Computed values

Q: What does B3LYP-D4/C-PCM give for the first transition state (TS1) for breaking the Si-N bond of the Si3N4 model cluster Si(NH$_{2}$)$_{2}$(OH)-NHSiH$_{3}$ with H$_{3}$PO$_{4}$ in water (no further explicit waters, etchant at 1 mol/L, associative path; at this point: Si-O forms and H transfer)?
A: The distance between the central Si and the leaving N is 1.692 Å, the imaginary-mode frequency ν$_{i}$ (magnitude) is 60 1/cm, the bond-forming Si–O distance is 2.609 Å and the angle θ between the incipient bond and the bond to the leaving group (LG) is 79 degrees.

Q: What does B3LYP-D4/C-PCM give for the first intermediate in the aqueous cleavage of the Si-N bond of Si(OSi(OH)3)(OH)2-NHSiH3 (a cluster model of nitride with silica on it) by water (helped by NH3) (3 further explicit waters, etchant at 1 mol/L, associative path; at this point: adduct)?
A: The distance between the central Si and the leaving N is 1.741 Å.

Q: What does B3LYP-D4/C-PCM give for TS2 for cleavage of the Si–N bond of Si(OH)$_{3}$–NH$_{2}$ (silicon nitride cluster model) by aqueous NH$_{3}$ (3 further explicit waters, etchant at 1 mol/L, associative path; at this point: Si-N breaks)?
A: The distance between the central Si and the leaving N is 2.621 Å and the imaginary-mode frequency ν$_{i}$ (magnitude) is 78 1/cm.

Task: estimate the B3LYP-D4/C-PCM result for the fourth intermediate in the aqueous cleavage of the Si-N bond of Si(NHSiH3)2F-NHSiH3 (a cluster model of silicon nitride) by acid hydrolysis with H3O⁺ (3 further explicit waters, etchant at 1 mol/L, associative path; at this point: adduct).
Answer: distance between the central Si and the leaving N 1.980 Å, new Si–O bond length 1.659 Å and angle between the newly bound group and the leaving group at the reaction center 85 degrees

Q: What does B3LYP-D4/C-PCM give for the earliest intermediate in H$_{3}$O⁺-mediated aqueous hydrolysis of the Si-N linkage of the silicon nitride cluster model Si(NH$_{2}$)$_{2}$(OH)-NHSiH$_{3}$ (2 further explicit waters, etchant at 1 mol/L, associative path; at this point: adduct)?
A: The distance between the central Si and the leaving N is 1.724 Å.

Task: estimate the B3LYP-D4/C-PCM result for the first intermediate along the reaction coordinate for breaking the Si-N bond of Si(NH$_{2}$)(OH)$_{2}$-NHSiH$_{3}$ (a cluster representing silicon nitride) with H$_{2}$F$_{3}$⁻ in aqueous medium (3 further explicit waters, etchant at 1 mol/L, associative path; at this point: adduct).
Answer: distance between the central Si and the leaving N 1.728 Å, new Si–F bond length 1.711 Å and angle between the newly bound group and the leaving group at the reaction center 91 degrees

Task: estimate the B3LYP-D4/C-PCM result for the second transition state in the aqueous cleavage of the Si-N bond of Si(NH2)2-NH in the ring Si(NH2)2NH(SiH2NH)3 (a cluster model of silicon nitride) by F⁻ (3 further explicit waters, etchant at 1 mol/L, associative path; at this point: H transfer).
Answer: distance between the central Si and the leaving N 1.761 Å and imaginary-mode frequency ν$_{i}$ (magnitude) 1100 1/cm

Q: What does B3LYP-D4/C-PCM give for the third intermediate in the aqueous cleavage of the Si-N bond of Si(NH2)(OH)2-NH2 (a cluster model of silicon nitride) by H3PO4 (3 further explicit waters, etchant at 1 mol/L, associative path; at this point: adduct)?
A: The distance between the central Si and the leaving N is 1.934 Å.

Q: What does B3LYP-D4/C-PCM give for TS2 for cleavage of the Si–N bond of SiF$_{3}$–NHSiH$_{3}$ (silicon nitride cluster model) by aqueous H$_{3}$PO$_{4}$ (1 further explicit water, etchant at 1 mol/L, associative path; at this point: H transfer)?
A: The distance between the central Si and the leaving N is 1.778 Å and the imaginary-mode frequency ν$_{i}$ (magnitude) is 729 1/cm.

Q: What does B3LYP-D4/C-PCM give for the third intermediate in the aqueous cleavage of the Si-N bond of Si(NH2)3-NH2 (a cluster model of silicon nitride) by F⁻ (4 further explicit waters, etchant at 1 mol/L, associative path; at this point: adduct)?
A: The distance between the central Si and the leaving N is 2.001 Å, the new Si–F bond length is 1.731 Å and the angle between the newly bound group and the leaving group at the reaction center is 180 degrees.

Q: What does B3LYP-D4/C-PCM give for the first intermediate in the aqueous cleavage of the Si-N bond of Si(NH2)2F-N(SiH3)2 (a cluster model of silicon nitride) by water (helped by NH3) (3 further explicit waters, etchant at 1 mol/L, associative path; at this point: adduct)?
A: The distance between the central Si and the leaving N is 1.763 Å, the new Si–O bond length is 1.921 Å and the angle between the newly bound group and the leaving group at the reaction center is 89 degrees.

Q: What does B3LYP-D4/C-PCM give for the INT3 species formed when aqueous H$_{2}$PO$_{4}$⁻ cleaves the Si-N bond of the silicon nitride cluster model Si(NH$_{2}$)F$_{2}$-N(SiH$_{3}$)$_{2}$ (3 further explicit waters, etchant at 1 mol/L, associative path; at this point: adduct)?
A: The distance between the central Si and the leaving N is 1.796 Å.

Task: estimate the ωB97X-D3(BJ) result for an intermediate of the gas-phase reaction Hf(N(CH3)2)3Cp + cyclo[NHSiH2NHSiH2] → Hf(NHSiH2NHSiH2N(CH3)2)(N(CH3)2)2Cp (singlet, with both the old and the new bonds, off the path; second reactant: a molecular model of a silazane ring of two Si; surface modeled: silicon nitride).
Answer: Si–N separation for the bond created by the reaction 1.95 Å and Mayer bond order of the Si–N bond formed in the reaction 0.63